DFT results

We ran PBEsol on otavite (CdCO3) (R-3c) and found that its electron effective mass m* is 0.58 mₑ.
We ran PBE on Ba4TeSe3 (Pm-3m) and found that its electron effective mass m* is 0.40 mₑ.
When yttrium orthoaluminate (R-3c) is calculated with r²SCAN, the electron effective mass m* is 1.06 mₑ.
We ran mBJ on cubic aluminum arsenide and found that its electron effective mass m* is 0.36 mₑ. In the lab, AlAs (F-43m) shows an electron mass of 0.34 m_e (300 K, density-of-states, per valley).
We ran PBE on Cd2S2SeTeZn2 (P-42_1m) (superlattice, 2/2 stacking) and found that its electron effective mass m* is 0.09 mₑ.
When C2GeSn (P6_3mc) is calculated with PBEsol+D3(BJ) (remark: doubtful), the electron effective mass m* is 0.18 mₑ.
When LiScSe2 (P-6m2) is calculated with PBE (remark: doubtful), the electron effective mass m* is 1.02 mₑ.
We ran PBEsol on sodium oxide (Pn-3m) and found that its electron effective mass m* is 0.23 mₑ.
When BST50 (Pmma) (superlattice, 2/2 stacking) is calculated with PBEsol, the electron effective mass m* is 0.56 mₑ.
We ran PBE+D3(BJ) on Mo2S2SeTe (R3m) (superlattice, 1/1 stacking) and found that its electron effective mass m* is 0.54 mₑ.
We ran r²SCAN on Al3As4Ga3Sb2 (Pm) (superlattice, 1/1 stacking) (remark: doubtful: the gap is so narrow that the bands may be inverted) and found that its electron effective mass m* is 0.06 mₑ.
When Cd2SeTe3Zn2 (Pmm2) is calculated with GLLB-SC, the electron effective mass m* is 0.08 mₑ.
When GePtZr (F-43m) is calculated with mBJ, the electron effective mass m* is 1.19 mₑ.
We ran PBEsol on Ba2O6SnTi (P4/mmm) (remark: doubtful) and found that its electron effective mass m* is 0.65 mₑ.
When Cu2TaNbO6 (R-3) (1 + 1 superlattice) is calculated with PBE, the electron effective mass m* is 0.57 mₑ.
When half-Heusler NiSiTi is calculated with RPBE, the electron effective mass m* is 0.88 mₑ.